WSi2 (C11b), (114)[1-10] symmetric tilt GB, Ru on W site, on the most open W site of the GB, 1 solute/0.82 nm²
functional: r2SCAN meta-GGA
remark: not checked against measurements
segregation energy from a substitutional site in bulk WSi2 (negative if bound): -0.87 eV